Relaxed structures from a DFT study of an N vacancy near the interface of pseudomorphic Al0.5Ga0.5N on GaN(0001)

They can include metastable forms and reference structures, such as a clean host or a free molecule. Learned potentials proposed many of the starting structures, and made any amorphous part.

A periodic cell (Al40Ga120N159, charge +3), relaxed in r2SCAN:
319
Lattice="12.7344 0 0 0 11.0283 0 0 0 25.6158" pbc="T T T"
N 0.003 1.838 0.733
N 3.178 1.836 0.686
N 6.367 1.839 0.735
N 9.549 1.837 0.689
N 1.589 4.595 0.692
N 4.775 4.595 0.735
N 7.956 4.593 0.686
N 11.144 4.595 0.735
N 3.183 7.353 0.736
N 6.364 7.351 0.686
N 9.552 7.353 0.732
N 12.732 7.351 0.691
N 1.592 10.112 0.733
N 4.772 10.108 0.691
N 7.96 10.11 0.733
N 11.14 10.108 0.692
Ga 1.596 0.922 1.373
Ga 4.768 0.916 1.358
Ga 7.963 0.921 1.369
Ga 11.136 0.916 1.359
Ga 0.004 3.679 1.37
Ga 3.177 3.672 1.359
Ga 6.373 3.68 1.369
Ga 9.543 3.673 1.356
Ga 1.585 6.43 1.361
Ga 4.781 6.437 1.369
Ga 7.952 6.429 1.353
Ga 11.146 6.436 1.369
Ga 3.188 9.194 1.371
Ga 6.361 9.186 1.356
Ga 9.554 9.192 1.368
Ga 12.728 9.187 1.359
N 1.592 0.92 3.316
N 4.771 0.918 3.307
N 7.959 0.92 3.313
N 11.141 0.918 3.307
N 0.001 3.675 3.315
N 3.18 3.673 3.307
N 6.367 3.677 3.313
N 9.548 3.675 3.305
N 1.589 6.431 3.31
N 4.775 6.434 3.313
N 7.956 6.432 3.302
N 11.144 6.434 3.313
N 3.183 9.192 3.315
N 6.363 9.189 3.306
N 9.552 9.191 3.313
N 12.732 9.19 3.308
Ga 6.364 1.837 3.944
Ga 9.551 1.838 3.947
Ga 12.732 1.837 3.949
Ga 4.773 4.594 3.945
Ga 7.959 4.596 3.945
Ga 11.141 4.594 3.944
Ga -0.001 7.353 3.949
Ga 3.182 7.352 3.946
Ga 6.367 7.352 3.945
Ga 9.548 7.351 3.942
Ga 1.59 10.109 3.949
Ga 4.774 10.11 3.949
Ga 7.957 10.108 3.942
Ga 11.142 10.11 3.949
Ga 3.183 1.838 3.952
Ga 1.591 4.594 3.95
N 0 1.836 5.905
N 3.181 1.837 5.906
N 6.364 1.837 5.899
N 9.551 1.837 5.901
N 1.591 4.593 5.905
N 4.772 4.593 5.9
N 7.958 4.595 5.897
N 11.143 4.593 5.9
N -0.001 7.354 5.903
N 3.182 7.354 5.901
N 6.366 7.352 5.898
N 9.549 7.351 5.896
N 1.59 10.111 5.905
N 4.772 10.11 5.904
N 7.957 10.108 5.896
N 11.143 10.11 5.905
Ga 1.59 0.918 6.536
Ga 4.773 0.92 6.533
Ga 7.957 0.917 6.525
Ga 11.142 0.92 6.532
Ga 3.183 3.674 6.533
Ga 6.366 3.676 6.525
Ga 9.549 3.676 6.525
Ga 12.732 3.674 6.533
Ga 1.591 6.433 6.526
Ga 4.774 6.433 6.525
Ga 7.957 6.433 6.525
Ga 11.14 6.433 6.525
Ga 0 9.191 6.533
Ga 3.18 9.19 6.533
Ga 6.366 9.189 6.525
Ga 9.548 9.189 6.525
N 1.59 0.918 8.507
N 4.77 0.921 8.497
N 7.956 0.917 8.486
N 11.144 0.921 8.496
N 3.183 3.671 8.498
N 6.366 3.676 8.486
N 9.548 3.676 8.483
N 12.732 3.671 8.499
N 1.59 6.432 8.485
N 4.774 6.433 8.486
N 7.957 6.433 8.483
N 11.14 6.433 8.486
N 0.002 9.191 8.497
N 3.178 9.191 8.499
N 6.366 9.189 8.484
N 9.548 9.189 8.486
Ga -0.001 1.835 9.124
Ga 3.181 1.836 9.123
Ga 6.367 1.839 9.106
Ga 9.546 1.84 9.103
Ga 1.591 4.597 9.105
Ga 4.777 4.595 9.107
Ga 7.958 4.597 9.105
Ga 11.135 4.595 9.106
Ga 3.182 7.347 9.107
Ga 12.733 7.348 9.104
Ga 6.368 7.352 9.105
Ga 9.546 7.351 9.107
Ga 1.589 10.11 9.124
Ga 4.779 10.107 9.105
Ga 7.956 10.108 9.107
Ga 11.137 10.107 9.104
N 0.002 1.832 11.118
N 3.177 1.834 11.114
N 6.366 1.839 11.073
N 9.547 1.841 11.067
N 1.593 4.6 11.07
N 4.776 4.594 11.074
N 7.959 4.596 11.069
N 11.133 4.594 11.073
N -0.001 7.347 11.069
N 3.181 7.346 11.074
N 9.545 7.35 11.074
N 6.369 7.353 11.069
N 1.587 10.114 11.119
N 4.781 10.108 11.069
N 7.954 10.108 11.074
N 11.137 10.106 11.069
Ga 1.591 0.919 11.716
Ga 4.789 0.91 11.689
Ga 7.957 0.917 11.684
Ga 11.12 0.909 11.683
Ga 3.184 3.693 11.689
Ga 6.371 3.678 11.687
Ga 9.543 3.676 11.696
Ga 12.73 3.695 11.675
Ga 1.588 6.435 11.697
Ga 4.781 6.434 11.685
Ga 7.955 6.43 11.698
Ga 11.135 6.433 11.685
Ga 3.2 9.18 11.675
Ga 6.369 9.185 11.697
Ga 9.543 9.186 11.686
Ga 12.713 9.177 11.684
N 7.988 0.933 13.649
N 0.024 3.721 13.644
N 3.234 9.191 13.644
N 4.766 0.895 13.667
N 11.085 0.892 13.666
N 3.16 3.682 13.669
N 6.401 3.694 13.652
N 9.517 3.656 13.676
N 1.56 6.418 13.679
N 7.927 6.414 13.675
N 4.814 6.454 13.651
N 11.164 6.451 13.651
N 6.338 9.171 13.675
N 9.576 9.206 13.651
N 12.681 9.153 13.667
N 1.62 0.935 13.848
Al 9.53 1.841 14.241
Al 3.268 1.887 14.192
Ga 12.635 1.893 14.186
Al 1.595 4.604 14.241
Al 7.959 4.599 14.244
Al 12.723 7.333 14.242
Al 6.374 7.355 14.243
Ga 1.59 9.996 14.186
Al 4.788 10.105 14.242
Al 11.127 10.101 14.24
Ga 6.385 1.843 14.251
Ga 4.794 4.609 14.252
Ga 11.123 4.609 14.253
Ga 3.194 7.334 14.253
Ga 9.542 7.354 14.254
Ga 7.957 10.107 14.253
Al 1.588 0.917 16.031
N 3.186 1.841 16.128
N 9.517 1.818 16.147
N 7.928 4.578 16.149
N 6.337 7.338 16.147
N 12.699 7.329 16.15
N 0.007 1.863 16.207
N 6.399 1.857 16.224
N 1.561 4.573 16.152
N 4.809 4.617 16.225
N 11.172 4.609 16.225
N 3.212 7.371 16.227
N 9.578 7.37 16.223
N 1.616 10.103 16.207
N 4.74 10.094 16.151
N 7.988 10.125 16.223
N 11.11 10.09 16.15
Ga 4.782 0.911 16.763
Al 7.962 0.914 16.768
Ga 11.123 0.908 16.758
Al 0.004 3.683 16.761
Ga 3.183 3.687 16.763
Al 6.377 3.681 16.774
Ga 9.539 3.673 16.778
Ga 1.584 6.431 16.778
Al 4.787 6.443 16.767
Ga 7.951 6.431 16.784
Al 11.136 6.434 16.769
Al 3.192 9.193 16.761
Ga 6.365 9.184 16.784
Al 9.546 9.188 16.78
Ga 12.715 9.178 16.759
N 4.761 0.898 18.738
N 7.994 0.924 18.669
N 11.093 0.892 18.738
N 0.039 3.701 18.672
N 3.163 3.681 18.739
N 6.406 3.695 18.68
N 4.823 6.469 18.67
N 11.161 6.453 18.671
N 3.223 9.212 18.672
N 9.587 9.213 18.68
N 12.686 9.152 18.739
N 9.517 3.651 18.75
N 1.558 6.41 18.752
N 7.925 6.418 18.75
N 6.33 9.179 18.75
Al 9.496 1.837 19.326
Ga 6.438 1.85 19.329
Al 1.593 4.597 19.34
Al 7.957 4.603 19.328
Ga 11.1 4.641 19.334
Ga 4.836 4.654 19.33
Ga 3.213 7.303 19.334
Al 12.702 7.296 19.327
Al 6.377 7.363 19.328
Ga 9.542 7.364 19.331
Al 4.785 10.106 19.34
Ga 7.964 10.102 19.332
Al 11.12 10.095 19.341
Ga 12.403 2.035 19.446
Ga 1.595 9.722 19.447
Al 3.551 2.053 19.459
N 3.149 1.82 21.212
N 9.517 1.814 21.211
N 1.556 4.579 21.219
N 7.923 4.572 21.214
N 6.331 7.331 21.215
N 12.697 7.334 21.212
N 4.741 10.089 21.219
N 11.104 10.087 21.219
N 0.028 1.859 21.281
N 6.395 1.855 21.281
N 4.804 4.613 21.282
N 11.176 4.611 21.282
N 3.215 7.374 21.282
N 9.581 7.369 21.285
N 1.622 10.125 21.281
N 7.989 10.127 21.286
Al 1.599 0.924 21.864
Ga 4.796 0.888 21.906
Al 7.963 0.915 21.879
Ga 11.098 0.888 21.906
Al 0.008 3.714 21.901
Ga 3.169 3.711 21.907
Al 6.377 3.682 21.878
Ga 9.534 3.671 21.88
Ga 1.58 6.438 21.884
Al 4.788 6.441 21.881
Ga 7.949 6.425 21.875
Al 11.138 6.438 21.88
Al 3.222 9.183 21.9
Ga 6.368 9.177 21.879
Al 9.543 9.185 21.877
Ga 12.684 9.169 21.907
N 1.627 0.94 23.737
N 4.739 0.899 23.829
N 7.994 0.941 23.759
N 11.108 0.899 23.83
N 0.037 3.696 23.767
N 3.148 3.656 23.829
N 6.401 3.697 23.759
N 9.517 3.655 23.821
N 1.557 6.413 23.823
N 7.924 6.413 23.821
N 4.809 6.454 23.76
N 11.18 6.453 23.76
N 3.218 9.212 23.767
N 6.331 9.171 23.822
N 9.587 9.212 23.759
N 12.7 9.171 23.83
Ga 0.006 1.841 24.416
Al 3.178 1.835 24.419
Ga 6.377 1.846 24.416
Al 9.542 1.839 24.422
Al 1.587 4.597 24.427
Ga 4.787 4.601 24.417
Al 7.955 4.595 24.415
Ga 11.142 4.6 24.416
Al 6.365 7.35 24.416
Al 12.729 7.345 24.424
Ga 3.189 7.351 24.418
Ga 9.553 7.355 24.41
Ga 1.597 10.114 24.416
Al 4.776 10.104 24.426
Ga 7.964 10.112 24.412
Al 11.132 10.104 24.427

A periodic cell (Al40Ga120N159, charge -4, net moment 1 μB), relaxed in r2SCAN:
319
Lattice="12.7344 0 0 0 11.0283 0 0 0 25.6158" pbc="T T T"
N 3.175 1.831 0.663
N 6.359 1.833 0.71
N 9.537 1.834 0.673
N 12.727 1.835 0.709
N 1.585 4.587 0.668
N 4.769 4.588 0.711
N 7.948 4.591 0.671
N 11.134 4.593 0.721
N 3.18 7.344 0.72
N 6.359 7.346 0.67
N 9.544 7.35 0.72
N 12.726 7.342 0.676
N 1.587 10.103 0.707
N 4.77 10.105 0.668
N 7.953 10.106 0.717
N 11.131 10.103 0.677
Ga 1.588 0.915 1.328
Ga 4.761 0.912 1.324
Ga 7.954 0.919 1.339
Ga 11.13 0.914 1.323
Ga 3.171 3.665 1.324
Ga 6.363 3.673 1.337
Ga 9.536 3.669 1.329
Ga 12.733 3.672 1.334
Ga 1.581 6.422 1.328
Ga 4.775 6.428 1.339
Ga 7.946 6.426 1.329
Ga 11.14 6.432 1.344
Ga 3.182 9.189 1.332
Ga 6.355 9.183 1.327
Ga 9.549 9.19 1.344
Ga 12.725 9.183 1.322
N 1.589 0.918 3.286
N 4.769 0.916 3.283
N 7.955 0.918 3.293
N 11.136 0.917 3.284
N 3.177 3.672 3.283
N 6.364 3.674 3.291
N 9.543 3.673 3.287
N 12.732 3.675 3.29
N 1.586 6.429 3.286
N 4.774 6.431 3.293
N 7.953 6.43 3.287
N 11.139 6.433 3.296
N 3.182 9.189 3.289
N 6.361 9.186 3.285
N 9.547 9.189 3.296
N 12.728 9.187 3.283
Ga 3.179 1.835 3.927
Ga 6.361 1.835 3.926
Ga 9.547 1.836 3.93
Ga 12.73 1.835 3.923
Ga 1.588 4.593 3.929
Ga 4.77 4.591 3.926
Ga 7.955 4.593 3.931
Ga 11.138 4.592 3.927
Ga 3.179 7.35 3.924
Ga 9.545 7.35 3.929
Ga 6.364 7.35 3.931
Ga 12.732 7.352 3.93
Ga 1.587 10.107 3.922
Ga 4.771 10.107 3.928
Ga 7.953 10.107 3.928
Ga 11.14 10.108 3.928
N 3.18 1.839 5.883
N 6.364 1.839 5.883
N 9.548 1.839 5.886
N 12.731 1.838 5.881
N 1.589 4.596 5.885
N 4.772 4.596 5.883
N 7.956 4.596 5.886
N 11.139 4.596 5.884
N 3.18 7.353 5.881
N 6.365 7.353 5.886
N 9.547 7.353 5.886
N 12.731 7.353 5.885
N 1.588 10.11 5.88
N 4.773 10.11 5.884
N 7.956 10.11 5.885
N 11.14 10.11 5.885
Ga 1.588 0.919 6.522
Ga 4.773 0.92 6.523
Ga 7.956 0.92 6.525
Ga 11.14 0.92 6.524
Ga 3.181 3.677 6.523
Ga 6.364 3.677 6.524
Ga 9.549 3.677 6.525
Ga 12.731 3.676 6.523
Ga 1.59 6.435 6.523
Ga 4.772 6.434 6.524
Ga 7.957 6.434 6.527
Ga 11.14 6.434 6.526
Ga 3.18 9.191 6.523
Ga 6.365 9.191 6.525
Ga 9.548 9.191 6.526
Ga 12.732 9.192 6.524
N 1.592 0.922 8.481
N 4.777 0.921 8.48
N 7.961 0.921 8.483
N 11.144 0.922 8.48
N 0 3.679 8.481
N 3.185 3.68 8.479
N 6.369 3.679 8.482
N 9.552 3.679 8.482
N 1.593 6.438 8.479
N 4.776 6.437 8.483
N 7.961 6.437 8.483
N 11.143 6.437 8.485
N 0.001 9.194 8.48
N 3.184 9.193 8.481
N 6.37 9.193 8.481
N 9.552 9.193 8.485
Ga -0.001 1.841 9.12
Ga 3.185 1.842 9.116
Ga 6.368 1.841 9.12
Ga 9.554 1.842 9.12
Ga 1.592 4.6 9.115
Ga 4.776 4.599 9.119
Ga 7.961 4.599 9.121
Ga 11.142 4.599 9.123
Ga 0.002 7.358 9.121
Ga 3.183 7.356 9.123
Ga 6.369 7.356 9.12
Ga 9.551 7.355 9.125
Ga 1.592 10.112 9.12
Ga 4.777 10.111 9.118
Ga 7.96 10.112 9.124
Ga 11.146 10.113 9.121
N 3.188 1.846 11.07
N 6.37 1.843 11.078
N 9.556 1.846 11.076
N 12.732 1.843 11.077
N 1.592 4.605 11.069
N 4.776 4.602 11.077
N 7.963 4.603 11.078
N 11.141 4.602 11.083
N 0.003 7.363 11.077
N 3.182 7.358 11.083
N 6.372 7.359 11.077
N 9.55 7.358 11.086
N 1.591 10.113 11.078
N 4.779 10.112 11.072
N 7.959 10.114 11.084
N 11.148 10.117 11.077
Ga 1.594 0.925 11.707
Ga 4.779 0.921 11.712
Ga 7.965 0.927 11.714
Ga 11.144 0.924 11.726
Ga 0.004 3.683 11.711
Ga 3.182 3.686 11.711
Ga 6.37 3.683 11.711
Ga 9.551 3.681 11.724
Ga 1.59 6.439 11.723
Ga 4.778 6.441 11.713
Ga 7.959 6.439 11.725
Ga 11.148 6.443 11.716
Ga 0.003 9.198 11.73
Ga 3.184 9.199 11.717
Ga 6.367 9.195 11.724
Ga 9.557 9.199 11.716
N 1.631 0.949 13.651
N 4.757 0.903 13.67
N 8 0.946 13.666
N 11.119 0.908 13.688
N 0.037 3.704 13.66
N 3.155 3.675 13.668
N 6.404 3.702 13.663
N 9.524 3.666 13.689
N 1.562 6.425 13.687
N 7.933 6.423 13.693
N 4.813 6.46 13.664
N 11.183 6.465 13.668
N 3.217 9.22 13.668
N 6.343 9.178 13.691
N 9.592 9.219 13.67
N 12.714 9.186 13.695
Al 3.196 1.851 14.242
Ga 0.017 1.846 14.298
Ga 6.373 1.843 14.286
Al 9.562 1.846 14.278
Al 1.596 4.604 14.273
Ga 4.777 4.601 14.286
Al 7.963 4.601 14.274
Ga 11.152 4.606 14.287
Al 0.009 7.368 14.284
Ga 3.188 7.363 14.288
Al 6.37 7.359 14.277
Ga 9.56 7.364 14.29
Ga 1.602 10.138 14.316
Al 4.78 10.117 14.274
Ga 7.968 10.119 14.29
Al 11.155 10.121 14.284
N 3.2 1.852 16.102
N 9.529 1.831 16.167
N 0.046 1.869 16.241
N 6.41 1.86 16.237
N 1.562 4.585 16.158
N 4.812 4.618 16.236
N 7.929 4.585 16.166
N 11.17 4.632 16.235
N 6.339 7.34 16.169
N 3.219 7.37 16.234
N 9.585 7.385 16.245
N 12.712 7.351 16.174
N 4.752 10.094 16.159
N 7.999 10.136 16.245
N 11.125 10.103 16.172
N 1.638 10.166 16.27
Ga 4.761 0.922 16.82
Al 7.975 0.934 16.811
Ga 11.161 0.932 16.836
Al 0.007 3.694 16.83
Ga 3.174 3.663 16.823
Al 6.373 3.68 16.805
Ga 9.551 3.682 16.815
Ga 1.591 6.43 16.822
Al 4.783 6.434 16.814
Ga 7.957 6.438 16.814
Al 11.158 6.456 16.816
Ga 0.022 9.214 16.849
Al 3.199 9.197 16.837
Ga 6.362 9.196 16.82
Al 9.574 9.212 16.816
Al 1.666 0.995 16.929
N 8.007 0.951 18.7
N 6.409 3.687 18.695
N 12.704 3.815 18.693
N 4.839 6.406 18.701
N 11.169 6.503 18.703
N 3.31 9.084 18.694
N 9.605 9.236 18.706
N 4.763 0.888 18.762
N 11.116 0.922 18.776
N 3.14 3.635 18.767
N 9.507 3.673 18.771
N 1.566 6.408 18.776
N 7.935 6.42 18.773
N 0.01 9.197 18.789
N 6.36 9.168 18.776
Al 2.97 1.665 19.224
Ga 6.362 1.831 19.325
Al 9.568 1.845 19.333
Ga 0.19 1.854 19.275
Al 1.567 4.571 19.324
Ga 4.766 4.552 19.327
Al 7.946 4.593 19.332
Ga 11.129 4.642 19.339
Ga 3.212 7.309 19.339
Al 6.361 7.342 19.332
Al 0.016 7.381 19.335
Ga 9.562 7.387 19.334
Al 4.759 10.093 19.324
Ga 7.98 10.127 19.33
Al 11.188 10.139 19.338
Ga 1.756 10.279 19.336
N 3.1 1.786 21.181
N 9.495 1.819 21.229
N 1.538 4.565 21.226
N 7.909 4.571 21.227
N 6.324 7.321 21.228
N 12.689 7.317 21.231
N 4.732 10.069 21.227
N 11.103 10.087 21.235
N 6.382 1.847 21.296
N 4.796 4.589 21.297
N 11.148 4.624 21.308
N 3.217 7.337 21.31
N 9.571 7.375 21.302
N 7.985 10.126 21.298
N 12.725 1.869 21.353
N 1.618 10.066 21.391
Al 1.555 0.889 21.826
Ga 4.724 0.905 21.817
Ga 3.149 3.63 21.817
Al 7.948 0.92 21.855
Ga 11.127 0.921 21.852
Al 6.357 3.664 21.855
Ga 9.531 3.667 21.858
Al 12.716 3.672 21.859
Ga 1.576 6.413 21.855
Al 4.774 6.41 21.859
Ga 7.944 6.425 21.856
Al 11.137 6.437 21.863
Al 3.181 9.163 21.871
Ga 6.35 9.181 21.851
Al 9.554 9.199 21.859
Ga 12.725 9.171 21.861
N 1.615 0.932 23.752
N 4.725 0.891 23.8
N 7.982 0.935 23.754
N 11.086 0.889 23.829
N 3.137 3.643 23.801
N 0.022 3.705 23.764
N 6.396 3.688 23.753
N 9.504 3.651 23.823
N 1.549 6.406 23.823
N 4.81 6.439 23.757
N 7.917 6.406 23.819
N 11.167 6.452 23.761
N 3.229 9.189 23.773
N 6.329 9.162 23.817
N 9.576 9.207 23.758
N 12.678 9.156 23.837
Al 3.164 1.825 24.374
Ga 6.354 1.83 24.369
Al 9.536 1.829 24.39
Ga 12.728 1.835 24.359
Al 1.582 4.585 24.382
Ga 4.765 4.581 24.37
Al 7.945 4.586 24.389
Ga 11.136 4.595 24.383
Ga 3.185 7.341 24.383
Al 6.356 7.343 24.387
Al 12.723 7.344 24.394
Ga 9.547 7.353 24.383
Ga 1.589 10.102 24.355
Al 4.767 10.102 24.383
Ga 7.955 10.107 24.379
Al 11.13 10.102 24.393

A periodic cell (Al40Ga120N159, charge -3), relaxed in r2SCAN:
319
Lattice="12.7344 0 0 0 11.0283 0 0 0 25.6158" pbc="T T T"
N 0.006 1.834 0.71
N 3.187 1.83 0.667
N 6.375 1.833 0.717
N 9.556 1.831 0.663
N 1.592 4.585 0.664
N 4.781 4.589 0.718
N 7.962 4.589 0.67
N 11.15 4.59 0.709
N 0.003 7.344 0.67
N 3.191 7.343 0.721
N 6.371 7.345 0.672
N 9.558 7.349 0.716
N 1.6 10.104 0.71
N 4.782 10.102 0.675
N 7.967 10.105 0.717
N 11.145 10.107 0.664
Ga 1.601 0.915 1.337
Ga 4.774 0.911 1.331
Ga 7.972 0.918 1.342
Ga 11.143 0.912 1.328
Ga 0.009 3.672 1.34
Ga 3.18 3.666 1.328
Ga 6.377 3.673 1.344
Ga 9.552 3.667 1.326
Ga 1.589 6.421 1.329
Ga 4.786 6.429 1.346
Ga 7.959 6.425 1.332
Ga 11.153 6.43 1.341
Ga 0 9.183 1.324
Ga 3.193 9.187 1.341
Ga 6.369 9.181 1.334
Ga 9.564 9.19 1.341
N 1.595 0.917 3.291
N 4.775 0.915 3.287
N 7.963 0.918 3.294
N 11.142 0.916 3.284
N 0.003 3.675 3.292
N 3.182 3.672 3.285
N 6.37 3.675 3.295
N 9.55 3.672 3.283
N 1.591 6.428 3.286
N 4.779 6.431 3.297
N 7.959 6.43 3.287
N 11.145 6.431 3.293
N -0.001 9.187 3.283
N 3.187 9.188 3.293
N 6.367 9.186 3.289
N 9.555 9.189 3.293
Ga 0 1.835 3.928
Ga 3.184 1.836 3.932
Ga 6.367 1.835 3.93
Ga 9.553 1.837 3.932
Ga 1.593 4.593 3.933
Ga 4.774 4.591 3.93
Ga 7.961 4.593 3.933
Ga 11.142 4.592 3.928
Ga 3.183 7.349 3.929
Ga 9.551 7.35 3.929
Ga 0.002 7.351 3.93
Ga 6.369 7.35 3.935
Ga 1.592 10.106 3.927
Ga 4.777 10.107 3.933
Ga 7.96 10.107 3.93
Ga 11.145 10.108 3.931
N 3.179 1.839 5.887
N 6.362 1.839 5.886
N 9.546 1.839 5.887
N 12.73 1.839 5.884
N 1.588 4.596 5.888
N 4.77 4.596 5.887
N 7.954 4.596 5.888
N 11.138 4.596 5.885
N 3.179 7.353 5.886
N 6.363 7.353 5.89
N 9.546 7.353 5.885
N 12.731 7.354 5.886
N 1.588 10.11 5.884
N 4.771 10.11 5.888
N 7.954 10.11 5.886
N 11.139 10.111 5.886
Ga 1.587 0.92 6.526
Ga 4.771 0.92 6.528
Ga 7.953 0.92 6.527
Ga 11.139 0.92 6.525
Ga 3.179 3.677 6.527
Ga 6.362 3.677 6.528
Ga 9.546 3.678 6.525
Ga 12.73 3.677 6.526
Ga 1.588 6.435 6.527
Ga 4.77 6.434 6.529
Ga 7.955 6.435 6.527
Ga 11.138 6.435 6.525
Ga 3.179 9.191 6.528
Ga 6.362 9.192 6.529
Ga 9.546 9.191 6.526
Ga 12.731 9.192 6.525
N 1.584 0.923 8.485
N 4.767 0.922 8.485
N 7.949 0.923 8.486
N 11.135 0.923 8.482
N 3.177 3.679 8.483
N 6.358 3.679 8.488
N 9.543 3.681 8.481
N 12.727 3.681 8.485
N 1.586 6.439 8.484
N 4.767 6.436 8.489
N 7.952 6.438 8.484
N 11.136 6.439 8.484
N 3.177 9.195 8.488
N 6.359 9.195 8.487
N 9.543 9.194 8.485
N 12.729 9.195 8.481
Ga 3.176 1.843 9.121
Ga 6.355 1.841 9.126
Ga 9.542 1.843 9.116
Ga 12.725 1.842 9.121
Ga 1.587 4.601 9.119
Ga 4.765 4.598 9.126
Ga 7.951 4.6 9.119
Ga 11.133 4.601 9.118
Ga 3.175 7.357 9.127
Ga 6.36 7.357 9.122
Ga 9.542 7.356 9.122
Ga 12.729 7.359 9.12
Ga 1.583 10.113 9.123
Ga 4.767 10.115 9.126
Ga 7.95 10.113 9.123
Ga 11.137 10.113 9.117
N 3.17 1.846 11.08
N 6.345 1.843 11.089
N 9.534 1.848 11.072
N 12.717 1.846 11.082
N 1.586 4.606 11.076
N 4.756 4.599 11.089
N 7.945 4.604 11.078
N 11.124 4.607 11.078
N 3.169 7.362 11.09
N 6.355 7.36 11.081
N 9.535 7.359 11.084
N 12.726 7.364 11.079
N 1.577 10.117 11.085
N 4.762 10.119 11.088
N 7.943 10.114 11.085
N 11.134 10.114 11.075
Ga 1.579 0.927 11.713
Ga 4.753 0.927 11.733
Ga 7.944 0.927 11.709
Ga 11.121 0.923 11.709
Ga 3.167 3.677 11.729
Ga 6.354 3.684 11.713
Ga 9.535 3.684 11.715
Ga 12.722 3.692 11.698
Ga 1.577 6.441 11.723
Ga 4.763 6.44 11.714
Ga 7.944 6.44 11.722
Ga 11.133 6.447 11.71
Ga 3.168 9.202 11.723
Ga 6.351 9.196 11.725
Ga 9.541 9.2 11.71
Ga 12.724 9.2 11.728
N 0.016 3.722 13.647
N 4.716 0.912 13.71
N 7.97 0.946 13.664
N 11.081 0.905 13.671
N 1.6 0.952 13.666
N 3.134 3.656 13.705
N 6.383 3.703 13.669
N 9.503 3.671 13.684
N 1.548 6.427 13.692
N 7.915 6.425 13.693
N 4.794 6.456 13.671
N 11.166 6.474 13.666
N 3.194 9.225 13.684
N 6.322 9.179 13.696
N 9.572 9.22 13.666
N 12.699 9.191 13.701
Ga 12.7 1.862 14.245
Al 3.146 1.837 14.305
Ga 6.349 1.847 14.284
Al 9.531 1.85 14.261
Al 1.577 4.606 14.27
Ga 4.758 4.598 14.29
Al 7.943 4.604 14.269
Ga 11.128 4.616 14.272
Ga 3.172 7.363 14.286
Al 6.353 7.358 14.275
Ga 9.541 7.367 14.282
Al 12.728 7.372 14.28
Ga 1.578 10.143 14.322
Al 4.761 10.116 14.28
Ga 7.949 10.119 14.283
Al 11.133 10.121 14.272
N 3.097 1.806 16.222
N 9.487 1.838 16.152
N 6.376 1.859 16.241
N 12.688 1.908 16.172
N 1.548 4.587 16.161
N 4.784 4.604 16.249
N 7.907 4.586 16.163
N 11.143 4.651 16.226
N 6.322 7.334 16.17
N 3.206 7.372 16.237
N 9.569 7.388 16.241
N 12.702 7.36 16.176
N 4.739 10.093 16.169
N 7.983 10.136 16.243
N 11.109 10.103 16.164
N 1.615 10.184 16.299
Ga 4.75 0.91 16.82
Al 7.95 0.932 16.803
Ga 11.104 0.933 16.799
Ga 3.148 3.662 16.834
Al 6.358 3.679 16.806
Ga 9.531 3.688 16.802
Al 12.706 3.719 16.793
Ga 1.58 6.437 16.815
Al 4.769 6.429 16.812
Ga 7.946 6.437 16.809
Al 11.143 6.468 16.808
Al 3.189 9.195 16.829
Ga 6.355 9.188 16.816
Al 9.559 9.211 16.807
Al 1.475 1.002 16.903
Ga 0.003 9.218 16.853
N 8.01 0.945 18.694
N 11.087 0.915 18.747
N 6.41 3.685 18.697
N 12.716 3.809 18.67
N 4.834 6.391 18.702
N 11.186 6.511 18.698
N 3.332 9.086 18.689
N 9.615 9.229 18.697
N 4.803 0.877 18.767
N 3.127 3.569 18.787
N 9.512 3.676 18.761
N 1.576 6.404 18.772
N 7.941 6.417 18.768
N 0.053 9.236 18.797
N 6.373 9.156 18.773
Ga 0.122 1.857 19.119
Al 3.151 1.659 19.348
Ga 6.396 1.835 19.333
Al 9.561 1.849 19.325
Ga 4.77 4.541 19.335
Al 1.573 4.572 19.323
Al 7.953 4.595 19.33
Ga 11.134 4.647 19.329
Ga 3.218 7.304 19.342
Al 6.369 7.331 19.331
Al 0.034 7.395 19.331
Ga 9.568 7.382 19.332
Al 4.795 10.078 19.333
Ga 7.993 10.119 19.329
Al 11.192 10.135 19.326
Ga 1.859 10.274 19.354
N 0.069 1.84 21.212
N 3.158 1.8 21.24
N 9.526 1.818 21.219
N 1.564 4.565 21.217
N 7.926 4.569 21.223
N 6.34 7.318 21.225
N 12.709 7.321 21.223
N 4.756 10.069 21.231
N 11.123 10.085 21.22
N 6.412 1.845 21.298
N 4.814 4.591 21.297
N 11.175 4.613 21.292
N 3.232 7.341 21.308
N 9.59 7.371 21.296
N 8.005 10.123 21.294
N 1.647 10.082 21.36
Al 1.601 0.891 21.843
Ga 11.173 0.921 21.813
Al 0.013 3.65 21.818
Ga 3.175 3.652 21.849
Ga 0.012 9.175 21.849
Ga 4.778 0.895 21.859
Al 7.981 0.916 21.858
Al 6.379 3.666 21.862
Ga 9.55 3.667 21.854
Ga 1.59 6.414 21.857
Al 4.792 6.413 21.863
Ga 7.962 6.423 21.858
Al 11.159 6.432 21.856
Al 3.205 9.163 21.877
Ga 6.375 9.174 21.858
Al 9.575 9.196 21.856
N 1.633 0.933 23.749
N 0.041 3.683 23.727
N 4.751 0.888 23.819
N 8.006 0.933 23.752
N 11.121 0.896 23.792
N 3.155 3.647 23.814
N 6.412 3.688 23.755
N 9.522 3.651 23.813
N 1.563 6.402 23.818
N 4.825 6.439 23.757
N 7.934 6.406 23.817
N 11.186 6.448 23.751
N 3.241 9.192 23.771
N 6.347 9.16 23.818
N 9.597 9.206 23.751
N 12.702 9.159 23.821
Ga 0.013 1.833 24.372
Al 3.185 1.826 24.384
Ga 6.382 1.831 24.384
Al 9.562 1.829 24.38
Al 1.591 4.58 24.38
Ga 4.785 4.585 24.384
Al 7.964 4.586 24.391
Ga 11.159 4.588 24.371
Al 0.004 7.344 24.39
Ga 3.198 7.338 24.388
Al 6.374 7.341 24.393
Ga 9.566 7.351 24.381
Ga 1.606 10.101 24.368
Al 4.786 10.096 24.396
Ga 7.976 10.105 24.383
Al 11.151 10.106 24.38
